Calculated properties

[rev-vdW-DF2] MgAu6 in P4/mmm, #123, neutral V_Au defect (12-fold site), supercell size: 28 atoms, chemical potential limit: Mg-rich (remark: doubtful: it includes the strain energy of another functional's geometry): defect formation energy = 0.28 eV
[r²SCAN] Pa3P4 in I-43d, neutral Pa vacancy, 28-atom cell, Pa-rich: defect formation energy = 3.81 eV
[GGA-PBEsol] NbMo7 in R-3m, #166, Ta_Nb defect, substitution level 1/4: DOS within ~0.4 eV of EF = 0.550 states/eV per atom
[HISS] CdHg2Te3 in Cc, (010) surface, 20.7 Å film (remark: doubtful: it includes the strain energy of another functional's geometry): specific surface energy = 0.23 J/m2
[HISS+SOC] Ca3IrAl3Si2 in P-62m, #189, (10-10) surface, 5.9 Å slab: WF = 3.32 eV
[r²SCAN] YTaN2O in Pmc2_1, #26, Zr_Y defect (next to 6 N and 2 O), substitution level 1/8: lattice parameter a = 7.855 angstrom, lattice constant b = 5.486 angstrom, length of lattice vector c = 5.665 angstrom, average distance from the dopant site to its 8 nearest neighbors = 2.434 angstrom, relative change in volume per atom = -0.883 %
[r²SCAN] SrYCr2O8 in I-4m2, neutral Cr vacancy (site 1 of 2), 36-atom cell: DOS within ~0.4 eV of EF = 0.112 states/eV per atom, spin polarization ratio near the Fermi energy = -34.53 %, cell spin magnetic moment = 1 μB, maximum local spin moment = 0.662 μB
[r2SCAN+D3(BJ)] Al2BP3 in Imm2, #44, (100) surface, 5.4 Å slab: specific surface energy = 1.25 J/m2